First-principles data

1. C1 Pd1 V2 [R-3m, no. 166]: r²SCAN density of states at the Fermi level 0.68 per eV per atom
2. Ag4 Mg2 Sc3 [P-3m1, no. 164]: r²SCAN density of states at the Fermi level 0.77 per eV per atom
3. SrSnBi [Cm]: r2SCAN+rVV10 density of states at the Fermi level 0.23 per eV per atom
4. Al1 Hf6 Zn5 [Immm, no. 71]: r²SCAN density of states at the Fermi level 0.40 per eV per atom
5. Cu1 Pt4 Sc5 [P4/mmm, no. 123]: r²SCAN density of states at the Fermi level 0.53 per eV per atom
6. Eu3 Rh1 [Pnma, no. 62]: r²SCAN density of states at the Fermi level 0.91 per eV per atom
7. Nb5 Pb1 Se8 [C2/m, no. 12]: r²SCAN density of states at the Fermi level 0.33 per eV per atom
8. EuNi2Ge2 [I4/mmm]: r²SCAN density of states at the Fermi level 0.86 per eV per atom
9. Ba1 La3 Se4 [P6$_3$/mmc, no. 194]: r2SCAN+rVV10 density of states at the Fermi level 0.54 per eV per atom
10. Ga1 Pt4 Sn3 Y2 [P-4m2, no. 115]: r²SCAN density of states at the Fermi level 0.47 per eV per atom
11. Ca1 Cd1 Pt1 [Pnma, no. 62]: r²SCAN density of states at the Fermi level 0.34 per eV per atom
12. Y2HfAu6 [C2/m]: r²SCAN density of states at the Fermi level 0.37 per eV per atom
13. Au1 Ga1 Sr1 [P6$_3$/mmc, no. 194]: r²SCAN density of states at the Fermi level 0.56 per eV per atom
14. Pd1 Sb2 Y2 [P6$_3$mc, no. 186]: r2SCAN+rVV10 density of states at the Fermi level 0.085 per eV per atom
15. Ni2 Pt6 Sn1 [C2/m, no. 12]: r²SCAN density of states at the Fermi level 0.80 per eV per atom
16. TaNiB [Pnma]: r²SCAN density of states at the Fermi level 0.077 per eV per atom